Simulation summary

At the HSE12s level, 1T-vanadium ditelluride (-3% biaxial strain in the (0001) plane) shows a magnetic moment per atom of 0.55 μB/atom.

According to SCAN+rVV10, MoVS$_3$Te [P3m1] has a magnetic moment per atom of 0.15 μB/atom.

According to N12, NdTeF [Cmme] has a magnetic moment per atom of 0.00 μB/atom.

According to TPSSh, InGeCrF$_6$ [P3] (-0.75% uniaxial strain along [11-20]) has a magnetic moment per atom of 0.33 μB/atom.

According to DFT-HSE06, intermetallic FeIn [Pm$\bar{3}$m] has a magnetic moment per atom of 1.42 μB/atom.

At the DFT-HSE06 level, intermetallic VZn$_3$ [Fm$\bar{3}$m] shows a magnetic moment per atom of 0.63 μB/atom.

At the DFT-HSE06 level, Sr$_2$LaFeRu$_2$O$_9$ [P$\bar{3}$m1] shows a magnetic moment per atom of 0.60 μB/atom.

At the DFT (LDA) level, Co$_2$GaGe (cobalt gallium germanide) [Fm$\bar{3}$m] shows a magnetic moment per atom of 0.29 μB/atom.

According to vdW-DF-C09, ZrTiCl6 [Fm-3m] (remark: not the ground state) has a magnetic moment per atom of 0.24 μB/atom.

According to LAK, HfV2O [Cmmm] has a magnetic moment per atom of 0.28 μB/atom.

According to PBEsol+SOC, intermetallic Ru$_3$AgNi$_2$ [P3m1] has a magnetic moment per atom of 0.09 μB/atom.

At the DFT-r2SCAN level, intermetallic TiRhCoNi [Pmmm] shows a magnetic moment per atom of 0.41 μB/atom.

At the PBEsol+SOC level, Sc2ZrTiCu8 [I4/mmm] shows a magnetic moment per atom of 0.06 μB/atom.

At the DFT-PBEsol level, intermetallic ScMnCo$_4$ [F$\bar{4}$3m] (on the lattice of YMnCo4) shows a magnetic moment per atom of 1.57 μB/atom.

At the DFT-r2SCAN level, ZrV$_2$S$_3$Se$_3$ [P3m1] shows a magnetic moment per atom of 0.24 μB/atom.

According to OFR2, Hf2CrN3 [Immm] (+1.5% biaxial strain in the (001) plane) has a magnetic moment per atom of 0.41 μB/atom.